Hf4ZnC2Sb [P-6m2, #187], niobium dopant on a hafnium site (NbHf) (site 1 of 2), site fraction 1/16 by DFT (PBEsol) => substitution energy 0.62 eV
MgZn2O3 [Amm2, #38], neutral antisite magnesium on the zinc sublattice (MgZn) (site 4 of 4), 24-atom supercell, elemental reference states by r2SCAN+rVV10 => formation energy -2.66 eV
TaW4Ir5 [P4/mmm, #123], (110) surface plane, thickness t = 7.8 Å by DFT (PBEsol) => surface energy 3.74 J/m²
chalcopyrite copper indium diselenide [I-42d, #122], scandium dopant on an indium site (ScIn), site fraction 1/8 by hybrid DFT (HSE06) => calculated widest gap near the Fermi level 1.078 eV, calculated gap between filled and empty levels 1.078 eV [observed: undoped CuInSe2 (chalcopyrite, I-42d): band gap = 0.98 eV]
CdZn2S3 [Imm2, #44], neutral missing zinc atom (VZn), 30-atom host supercell by DFT (PBEsol) (remark: doubtful: the moment doesn't fit the electron count, so bands are partly filled on this k-mesh) => net spin moment of the cell 0.626 μB, largest spin moment on one atom 0.090 μB
Zr5Cu2Al [I4/mmm, #139], (100) surface plane, thickness t = 10.7 Å by hybrid DFT (HSE06) (remark: doubtful: it includes the strain energy of another functional's geometry) => surface energy 1.69 J/m²
Ti3TaC3 [Cmcm, #63] by MS0 => density of states within about 0.4 eV of the Fermi level 0.342 states/eV per atom
Y4Co4Ga [C2/m, #12], neutral missing yttrium atom (VY) (14-fold site), 27-atom host supercell by HSE12s => density of states within about 0.4 eV of the Fermi level 0.584 states/eV per atom, spin polarisation near the Fermi level -4.22 %, net spin moment of the cell 17.82 μB, largest spin moment on one atom 2.003 μB